* Br$_{2}$Cl$_{4}$CsHfRb [I$\bar{4}$m2]: PBEsol (remark: doubtful: the cell and its end members may not have kept one structure) formation energy referenced to the I4/mmm phases of Rb$_{2}$HfCl$_{4}$Br$_{2}$ and Cs$_{2}$HfCl$_{4}$Br$_{2}$ 1.340 meV atom⁻¹